DFT results

compound; space group; system; method; remark; result
monoclinic Zn₃S₂Se; P2₁; As-for-S substitution (site 1 of 2), 1/8 substitution; GGA-PBEsol; doubtful; "net μ_spin per cell 0.204 Bohr magnetons; maximum spin magnetic moment on a single atom 0.055 Bohr magnetons"
monoclinic ZrHf₂N₄; Pm; neutral interstitial F atom, periodic cell with 28 atoms; GGA-PBE; -; "net μ_spin per cell 1 Bohr magnetons; maximum spin magnetic moment on a single atom 0.445 Bohr magnetons"
trigonal ordered In₀.₅Ga₁.₅BP₃; P3m1; neutral vacant P site (site 5 of 6), periodic cell with 36 atoms; DFT-LDA; doubtful; "net μ_spin per cell 0.087 Bohr magnetons; maximum spin magnetic moment on a single atom 0.020 Bohr magnetons"
galena (lead sulfide); -; In-for-Pb substitution, x_In = 12.5%; GGA-PBE; doubtful; "net μ_spin per cell 0.481 Bohr magnetons; maximum spin magnetic moment on a single atom 0.118 Bohr magnetons"
cubic boron phosphide; -; Si-for-P substitution, 1/27 substitution; r²SCAN; doubtful: the moment doesn't fit the electron count, so bands are partly filled on this k-mesh; "net μ_spin per cell 0.777 Bohr magnetons; maximum spin magnetic moment on a single atom 0.033 Bohr magnetons"
tetragonal BaSnO₂; P4mm; In-for-Ba substitution, x_In = 12.5%; GGA-PBEsol; doubtful; "net μ_spin per cell 0.082 Bohr magnetons; maximum spin magnetic moment on a single atom 0.016 Bohr magnetons"
tetragonal ordered PbZr₀.₅Ti₀.₅O₃; I4mm; Ta-for-Zr substitution, 1/4 substitution; GGA-PBEsol; doubtful; "net μ_spin per cell 0.482 Bohr magnetons; maximum spin magnetic moment on a single atom 0.169 Bohr magnetons"
BiSb3Se6; -; neutral Se vacancy (site 4 of 6) in a sheet, 20-atom cell; r²SCAN; doubtful; "net μ_spin per cell 0.222 Bohr magnetons; maximum spin magnetic moment on a single atom 0.050 Bohr magnetons"
tetragonal ordered ThSi₀.₅Ge₀.₅O₄; I4̄m2; In-for-Ge substitution, 1/4 substitution; GGA-PBEsol; doubtful: the moment doesn't fit the electron count, so bands are partly filled on this k-mesh; "net μ_spin per cell 0.532 Bohr magnetons; maximum spin magnetic moment on a single atom 0.024 Bohr magnetons"
α-lead orthovanadate; -; In-for-Pb substitution (8-fold site), 1/6 substitution; GGA-PBEsol; doubtful: the moment doesn't fit the electron count, so bands are partly filled on this k-mesh; "net μ_spin per cell 0.689 Bohr magnetons; maximum spin magnetic moment on a single atom 0.203 Bohr magnetons"
antifluorite magnesium germanide; Fm3̄m; neutral vacant Ge site, periodic cell with 24 atoms; vdW-DF-C09; doubtful: a missing or small moment may come from starting with too little spin, or none; "net μ_spin per cell 0.000 Bohr magnetons; maximum spin magnetic moment on a single atom 0.000 Bohr magnetons"
monoclinic Li₃Cl₂Br; C2/m; Se-for-Br substitution, 1/5 substitution; GGA-PBEsol; doubtful: it relaxed to a cell whose proportions differ from the given one's by over 8%; "net μ_spin per cell 1 Bohr magnetons; maximum spin magnetic moment on a single atom 0.308 Bohr magnetons"
trigonal ordered Mg₀.₂₅Zn₀.₇₅O; P3m1; neutral vacant Zn site (site 4 of 6), periodic cell with 48 atoms; GGA-PBEsol; doubtful: the moment doesn't fit the electron count, so bands are partly filled on this k-mesh; "net μ_spin per cell 1.493 Bohr magnetons; maximum spin magnetic moment on a single atom 0.271 Bohr magnetons"
rhombohedral Ag₂Nb₄O₁₁; R3c; N-for-O substitution (site 5 of 5), 1/22 substitution; GGA-PBEsol; -; "net μ_spin per cell 1 Bohr magnetons; maximum spin magnetic moment on a single atom 0.265 Bohr magnetons"
GeSi2N4; Cc; neutral N vacancy (site 1 of 4), 28-atom cell; GGA-PBE; -; "net μ_spin per cell 1 Bohr magnetons; maximum spin magnetic moment on a single atom 0.207 Bohr magnetons"
α-vanadium pentoxide; -; N-for-O substitution (1-fold site), x_N = 10%; DFT-LDA; -; "net μ_spin per cell 1 Bohr magnetons; maximum spin magnetic moment on a single atom 0.819 Bohr magnetons"
hexagonal magnesium telluride; P6₄22; neutral vacant Mg site, periodic cell with 24 atoms; DFT-LDA; doubtful; net μ_spin per cell 0.007 Bohr magnetons
rhombohedral thallium arsenic selenide; R3m; I-for-Se substitution, 1/12 substitution; PW91; doubtful: the moment doesn't fit the electron count, so bands are partly filled on this k-mesh; "net μ_spin per cell 0.892 Bohr magnetons; maximum spin magnetic moment on a single atom 0.103 Bohr magnetons"
YGaAl2N4; P-42m; Zn substituting for Al, 1 in 8; GGA-PBEsol; doubtful: the moment doesn't fit the electron count, so bands are partly filled on this k-mesh; "net μ_spin per cell 0.794 Bohr magnetons; maximum spin magnetic moment on a single atom 0.082 Bohr magnetons"
hexagonal AuLaO₂; P6₃/mmc; Mg-for-La substitution, 1/8 substitution; GGA-PBEsol; doubtful: the moment doesn't fit the electron count, so bands are partly filled on this k-mesh; "net μ_spin per cell 0.875 Bohr magnetons; maximum spin magnetic moment on a single atom 0.058 Bohr magnetons"
cubic Na₃SbSe₃; P2₁3; neutral antisite Se on the Sb sublattice, periodic cell with 28 atoms; DFT-LDA; -; "net μ_spin per cell 0.987 Bohr magnetons; maximum spin magnetic moment on a single atom 0.253 Bohr magnetons"
trigonal Ga₂Al₄PAs₅; P3m1; Be-for-Al substitution (site 1 of 4), x_Be = 25%; vdW-DF-cx; doubtful; "net μ_spin per cell 0.001 Bohr magnetons; maximum spin magnetic moment on a single atom 0.001 Bohr magnetons"
demicheleite-(Br) (bismuth sulfobromide); -; Te-for-Br substitution, x_Te = 12.5%; PBE+D3(BJ); -; "net μ_spin per cell 1 Bohr magnetons; maximum spin magnetic moment on a single atom 0.306 Bohr magnetons"
Ge3Si3N8; C2; Al substituting for Si (site 2 of 2), 1 in 6; WC; -; "net μ_spin per cell 0.999 Bohr magnetons; maximum spin magnetic moment on a single atom 0.093 Bohr magnetons"
rhombohedral LiInTi₂O₆; R3; Sn-for-In substitution, 1/4 substitution; PBE+U; -; "net μ_spin per cell 0.993 Bohr magnetons; maximum spin magnetic moment on a single atom 0.205 Bohr magnetons"
21R-silicon carbide; R3m; B-for-C substitution (site 5 of 7), x_B = 4.76%; RPBE+D3; doubtful; "net μ_spin per cell 0.000 Bohr magnetons; maximum spin magnetic moment on a single atom 0.000 Bohr magnetons"
GeSi5N8; I-4; Al substituting for Si (site 2 of 2), 20% Al; r²SCAN; -; "net μ_spin per cell 1 Bohr magnetons; maximum spin magnetic moment on a single atom 0.102 Bohr magnetons"
B2 TiZn; Pm-3m; neutral Zn-on-Ti antisite, 32-atom cell; GGA-PBEsol; doubtful: the moment doesn't fit the electron count, so bands are partly filled on this k-mesh; "net μ_spin per cell 0.973 Bohr magnetons; maximum spin magnetic moment on a single atom 0.094 Bohr magnetons"
Cd4Zn4SbSe5Te2; Pmm2; far pair; PBE+D3(BJ); doubtful; "net μ_spin per cell 0.129 Bohr magnetons; maximum spin magnetic moment on a single atom 0.015 Bohr magnetons"
tetragonal CaPbMo₂O₈; I4̄; Cl-for-O substitution (site 1 of 2), x_Cl = 12.5%; r²SCAN; -; net μ_spin per cell 1 Bohr magnetons
Mo2SSe3; P3m1; neutral Mo vacancy (next to 3 S and 3 Se), 24-atom cell; PBE+D3(BJ); doubtful; "net μ_spin per cell 0.374 Bohr magnetons; maximum spin magnetic moment on a single atom 0.077 Bohr magnetons"
GeS2; C2/m; Al substituting for Ge, 1 in 12; r2SCAN+D3(BJ); -; "net μ_spin per cell 0.991 Bohr magnetons; maximum spin magnetic moment on a single atom 0.100 Bohr magnetons"